First-principles data

At the PBEsol ΔSCF on r2SCAN geometries level, the Ga-H pair (Ga_Si–Hᵢ) in diamond cubic Si (charge 0, atom: Si with 3 Si at 2.34 to 2.35 Å and 1 Ga at 2.35 Å, 2.4 Å from the defect) (remark: such values missed their lab check; one k-point can split like atoms by about 0.3 eV; the frozen core may make Si's shifts 10 to 20% too large) shows a change in silicon 2p binding energy from its perfect-crystal value of -0.29 eV. At the HSE06 ΔSCF level, a Si atom (bonded to 1 H at 1.58 Å and 3 Si at 2.30 to 2.33 Å; bonded to the added H; 7.5 Å into the Si from the interface) at interstitial H (charge +1; 8.1 Å into the Si from the interface) in a stack of (001)Si/SiO₂ structure at 1.5% equibiaxial compressive strain (remark: atoms' shifts narrowly missed their lab check; one small model of the interface; the frozen core made Si's shifts 12% too large in test molecules) shows a silicon 2p core-electron binding energy relative to its average inside the Si with the defect absent of 1.06 eV. At the r2SCAN ΔSCF on HSE06 geometries level, a Si atom (bonded to 4 C at 1.88 to 1.89 Å; 6.4 Å into the 4H-SiC from the interface) in a stack of SiO₂ layer on the 4H-SiC(1-100) surface (remark: atoms' shifts narrowly missed their lab check; one small model of the interface; the frozen core made Si's shifts 12% too large in test molecules) shows a silicon 2p binding energy minus its average over the interior of the 4H-SiC of 0.00 eV.